Formula & Symmetry & System & Functional & Remark & Result \\
\hline
α-cristobalite SiO2(101) with a single-silanol density of 4.9 nm⁻² & - & band of the Si-O stretch of OH bonded to Si (mixed with the motion of the slab's own bonds; the lower in wavenumber of 2 such; one mode per cell) at the reacting site before the step Al-O-H* + Hf(NMe2)4 → Al-O-Hf(NMe2)3* + HNMe2 (earlier: AlMe3 monomer binds at O-H and loses Me as CH4, then H2O replaces the grafted group's Me with OH, releasing CH4 (twice)), 1.6 nm² surface cell & r2SCAN+rVV10 & - & average length of the bonds undergoing the stretching vibration 1.634 Å; bond-parallel Cartesian force constant k∥ between the two bonded atoms 25.4 eV/Å²; share of the assigned vibration in the band 76 % \\
gallium zinc oxide (amorphous, 2 Ga per 1 Zn) & - & O atom (bonded to 3 Ga; 3.64 Å from the defect) at interstitial H (charge +1; as a hydroxyl; nearest metals Zn at 2.3 Å, Ga at 2.4 Å, Zn at 2.5 Å, Ga at 2.7 Å and Ga at 3.2 Å) & HSE06 on r2SCAN geometries & such values missed their lab check; a learned potential made the glass; includes a lasting rearrangement of the glass & ¹⁷O quadrupole coupling C_Q (eQV_zz/h) 5.38 MHz \\
atomic N adsorbed on Si-terminated TaSi2(10-12) precovered with 7.9 Si per nm² & - & supercell area of 1.53 nm² & RPBE//rev-vdW-DF2 & the same calculation in rev-vdW-DF2 missed its lab check on clean surfaces; the surface itself rearranges & formation energy w.r.t. NH3(g) + H2(g) 0.28 eV; change in adsorption energy relative to the clean surface (positive = weaker binding) 0.35 eV \\
baddeleyite-type HfO2 & - & Sn_Hf-Sn_Hf associate, charge -1, spin 1/2, about C1 symmetry, nucleus: Sn with 6 O at 2.06 to 2.43 Å, part of the defect and with the most spin & HSE & this charge is never the stable one & local spin population from Voronoi analysis 0.407 electrons; spin-up minus spin-down s occupation in the atom's PAW sphere 0.515 electrons; p-orbital spin population in the atom's PAW sphere 0.046 electrons; atomic d spin population ρd (PAW sphere) -0.003 electrons; atomic f spin population ρf (PAW sphere) 0.002 electrons \\
surface-hydroxylated α-Al2O3(0001) with bridge-bonded OH at an areal density of 15.3 nm⁻² & - & band of the bend of OH bonded to two Al (mixed with the bend of OH bonded to two Al and Hf; the 3rd highest in wavenumber of 3 such; one mode per cell) at the reacting site before the step O-H* + (O)2HfCl2* → (O)3HfCl* + HCl (earlier: HfCl4 binds at O-H and loses Cl as HCl, then the grafted group loses Cl as HCl to another O-H), 1.4 nm² surface cell & GGA-PBEsol & such values missed their lab check in r2SCAN+rVV10 & harmonic vibrational frequency 811 cm^-1 \\
amorphous SiOCN with 11% H (modelled as Si40O40N18C10H14) & - & reaction Si-N + HBr → Si-Br + H-N of one molecule with one Si-N bond, at one 1.78 Å bond picked as typical, with the attacked Si bonded to 1 O, 2 N and 1 C, and the leaving N to 3 Si at angles of 109° and 126° to the bond & PBE0-D3(BJ) on r2SCAN+rVV10 geometries & barely checked against measurements; the glass is a bond-switching model; probably about 0.2 eV too low, to judge by coupled cluster on molecules; the attacked bond doesn't fully break & energy of the transition state with respect to the separated reactants (free molecule and glass) 1.33 eV; reaction barrier measured from the molecule's most stable state beside the bond 1.96 eV \\
fluorinated rutile SnO2(110), with 9.3 F per nm² & - & reaction Sn* + F* + HNMe2(g) → Sn(NMe2)* + HF(g) at a top Sn atom (originally bonded to 5 O and 1 F), 1.29 nm² cell & r2SCAN+rVV10 & not checked against measurements; a ligand is more a radical than an anion; electrons also move or pair; its electronic state is in doubt; sensitive to the slab's thickness & reaction energy for uptake of the ligand -0.14 eV \\
amorphous In-Ga-Zn oxide (In:Ga:Zn = 2:3:1) & - & O atom (bonded to 1 In and 2 Ga at 1.85 to 2.15 Å), defect-free, quenched sample 5 & r²SCAN & such values missed their lab check; a learned potential made the glass & ¹⁷O quadrupole coupling C_Q (eQV_zz/h) 5.62 MHz; quadrupole asymmetry parameter η 0.72 \\
the reaction Ir(EtCp)(chd)* + O* → Ir(cyclo[C(CHCH3)CHCHCHCH])(chd)* + OH* on Ir(111) precovered with 5.0 O per nm² & - & 1.61 nm² cell, chd: 1,3-cyclohexadiene & harmonic transition-state theory on r2SCAN+rVV10//rev-vdW-DF2 & the same calculation in rev-vdW-DF2 missed its lab check on clean surfaces' barriers; an adsorbed state may be short-lived; may be too fast, as any rise to the separated fragments isn't counted & log10(kf/s⁻¹) at 200 °C, per site at unit coverages 1.2; log10(kf/s⁻¹) at 300 °C, per site at unit coverages 3.3; log10(kf/s⁻¹) at 400 °C, per site at unit coverages 4.8 \\
wurtzite GaN & - & F_i-Ca_Ga associate, charge -1, C1 symmetry, local vibrational mode: the 2nd highest of 9, mostly of atoms other than the defect's F & r²SCAN & may lie within the host's longitudinal optical band & harmonic frequency 785 cm^-1; mode wavenumber in the harmonic approximation (one N 2.33 Å from the defect's F labelled as ¹⁵N rather than ¹⁴N) 765 cm^-1 \\
wurtzite Al0.67Sc0.33N alloyed with Hf at 8.33% of the metal sites and C at 8.33% of the non-metal sites & - & zero pressure, one Al28Sc16Hf4C4N44 SQS & HSE06 on r2SCAN+rVV10 geometries & this method missed its lab check & calculated energy band gap (counting any defect levels) 3.22 eV \\
reaction Ti(CH3)2Cp2* → Ti(CH3)Cp2* + CH3* on Si/Ti-terminated Ti5Si3(0001) & - & - & RPBE//rev-vdW-DF2 & the program warned about an electronic state & transition-state energy relative to the adsorbed reactant 1.16 eV; transition-state energy referenced to the vapour-phase reactant 1.01 eV \\
pristine Mo(110) & - & O atom (bonded to C; one of 3 alike) of intact adsorbed Cr(CO)6, coverage = 0.89/nm2 & r2SCAN ΔSCF on r2SCAN+rVV10 geometries & not checked against measurements & O 1s BE shift, initial-state part (adsorbate-free surface WF added, reference: O bonded to C in gas-phase Cr(CO)6) -0.24 eV \\
amorphous phase of In-Ga-Zn-O with 4:1:1 cation stoichiometry & - & O atom (bonded to 2 In and 1 Zn; 3.72 Å from the defect) at an O vacancy holding one H (charge +1; as H on metal; the missing O was bonded to 4 In; nearest metals In at 2.1 Å, In at 2.3 Å, In at 2.5 Å, In at 2.6 Å and Ga at 3.3 Å) & LAK on r2SCAN geometries & such values missed their lab check; a learned potential made the glass & ¹⁷O quadrupole coupling C_Q (eQV_zz/h) 3.49 MHz \\
ZrHfO4 & Pc, no. 7 & Sr_Hf-Si_Hf associate, polar orthorhombic phase, Hf and Zr in alternate (001) planes, charge -1, spin 1/2, about C1 symmetry, nucleus: O with 1 O at 2.07 Å, 1 Hf at 2.14 Å and 2 Zr at 2.15 to 2.27 Å, with the most spin & r2SCAN on HSE06 geometries & this charge is never the stable one; in a test radical the isotropic part was over 25% off the all-electron value & isotropic ¹⁷O hyperfine constant A_iso -108 MHz; A_dip(¹⁷O) (A∥ = A_iso + 2A_dip) -90.4 MHz \\
near-interface Si dangling bond (3 × N back bonds) with NH2 added, Si3N4 on polar GaN faces & - & 1.0 Å into amorphous Si3N4 from interface 2 (N face, (000-1), of GaN) & TASK & one site in one model; shallow levels aren't counted; a lower structure may be missing; the carrier is trapped on other atoms nearby & energetically favoured charge state with EF at the top of the GaN valence band 1 e; stable charge state for the Fermi level at the GaN conduction band minimum 0.00 e \\
amorphous phase of In-Ga-Zn-O with 3:2:1 cation stoichiometry & - & In atom (bonded to 6 O; 3.16 Å from the defect) at interstitial H (charge -1; as H on metal; nearest metals In at 1.8 Å, In at 2.2 Å, Zn at 2.8 Å, In at 3.2 Å and Ga at 3.4 Å) & r²SCAN & not checked against measurements; a learned potential made the glass; usually not the lowest form at this charge; without the cell's charged background, about 0.2 eV higher per unit of positive charge; with the core hole its sign may differ & initial-state chemical shift of the In 1s binding energy from its mean in the defect-free film 0.17 eV; In 1s binding energy shift without final-state effects, relative to the same atom in the absence of the defect -0.21 eV \\
gas-phase oxidative addition Ir(hfac)(CO)2 + CH3CH2I → Ir(C2H5)(hfac)I(CO)2 & - & hfac: hexafluoroacetylacetonate & r2SCAN-D4//ωB97X-D3(BJ) & the same calculation in ωB97M-V missed its lab check on activation energies; backside and radical paths weren't searched & activation enthalpy ΔH‡ at 298 K for the singlet pathway from isolated reactants 129.1 kJ mol⁻¹ \\
diamond cubic Si & - & H_i-S_Si associate, lowest-energy configuration for each charge state & HSE & - & algebraically smallest eigenvalue of Pij, the elastic dipole tensor, in the +1 charge state with EF at the valence-band edge (positive if the crystal expands) 0.8 eV; intermediate principal double-force moment of the defect (elastic dipole, positive = expansive), charge +1, Fermi level at the top of the valence band 0.8 eV; P_max(q = +1, EF = E_VBM), largest eigenvalue of the elastic dipole tensor (positive = expansion) 7.7 eV \\
initially bare ZrN(100), after adsorbing 2.4 F per nm² & - & reaction 1/2 F2(g) → F(surface), 0.84 nm² cell & rev-vdW-DF2//r2SCAN+rVV10 & not checked against measurements & cumulative average reaction energy up to this coverage, starting from zero -4.89 eV; avg. reaction energy, initial coverage 1.2 nm⁻², final coverage as stated -4.86 eV \\
N vacancy with added F near the Si3N4/Si(001) interface & - & 2.1 Å deep in a-Si3N4, measured from interface 1 & HSE & one site in one model; a lower state of another sort isn't counted; includes a wider rearrangement of the stack; the defect moves or rebonds away from this site; not checked against measurements & energy gained by binding F, relative to interstitial F 4.5 Å into a-Si3N4, for EF at the Si valence-band edge 4.57 eV; binding energy of F referenced to interstitial F (4.5 Å into the amorphous Si3N4), Fermi energy at mid-gap of Si, positive = bound 4.57 eV \\
β-Si3N4(0001) with 6.0 NH2 and 6.0 NH per nm², after adsorbing 0.7 HF per nm² & - & reaction HF(g) → HF(surface, split or whole), 1.50 nm² cell & r2SCAN+rVV10 & not checked against measurements & cumulative average reaction energy up to this coverage, starting from zero -1.30 eV \\
fluorine incorporated in place of oxygen in an amorphous In-Zn-O network (In-to-Zn ratio of 1 to 5) & - & O site with original O–Zn bond lengths of 1.96, 1.99, 2.01 and 2.09 Å, EF at the CBM, referenced to ½F2 and ½O2 & r²SCAN & a learned potential made the glass; not checked against measurements; one site in one model; includes a lasting rearrangement of the glass & defect formation energy E^f[X^q] for q = +1 -2.05 eV \\
hafnon (HfSiO4) & - & point defect Pd_i & r²SCAN & this charge state isn't settled & d_min(Pd–O), q = +2 1.95 Å \\